Calculated properties

Calculations on the (100) face of WHfTe8 (space group P422) (thickness t = 6.6 Å) with RPBE yield a density of states N(E) averaged over approximately E_F ± 0.2 eV of 0.726 states/eV per atom. With Stillinger-Weber (force field), we obtain for Zn4HgSe4Te (space group Imm2) a bulk modulus B of 67 GPa.